PBE run on rhombohedral V2CN (R-3m) finished: K0 = 304 GPa
r2SCAN run on AuCu3-type Sn3Th (Pm-3m) finished: K0 = 74 GPa
r2SCAN run on B1 RbCl finished: electronic contribution to the dielectric constant from r2SCAN = 2.28; vs lab value: electronic permittivity = 2.19 (NaCl structure, square of refractive index)
r2SCAN run on NaLi4F5 (I4/mmm) finished: ΔHf = -3.08 eV atom⁻¹
r2SCAN run on cubic ReRb2F6 (Fm-3m) finished: calculated band gap Eg = 2.62 eV
r2SCAN+U run on triclinic AgNiHF6 (P-1) finished: net spin moment = 0.00 μ_B/atom
r2SCAN+U run on tetragonal TcFeBa2O6 (P4/mmm) finished: net spin moment = 0.00 μ_B/atom
r2SCAN+U run on rhombohedral Tc3CrBiSr3O12 (R3) finished: net spin moment = 0.00 μ_B/atom